[HSE06+D3] triclinic C20H13Br2N [P-1, triclinic]: calculated band gap = 3.83 eV